Simulation summary

1. N(CH3)2* on Al/Ru-terminated RuAl(110), 1.01 nm² surface supercell: optB88-vdW//rev-vdW-DF2 (remark: not checked against measurements; at best metastable in rev-vdW-DF2; a forced packing, past saturation) mean formation energy per adsorbate (7.9 per nm², against CH4(g), NH3(g) and H2(g)) 3.55 eV
2. Ge(100)-(2×1):H with H–Ge–Ge–H dimers, C atom (in C6H18N3Ti; bonded to 3 H and N; one of 6 alike) of the adsorbed product of the step Ge-H* + Ti(NMe2)4 → Ge-Ti(NMe2)3* + HNMe2, at a coverage of 0.78/nm²: HSE06 ΔSCF on r²SCAN+rVV10 geometries (remark: its lab check passed, but had no case like this; the product may have lower forms) core-level C 1s binding energy (from the vacuum level of the adsorbate-free surface, calibrated to one measured line) 290.87 eV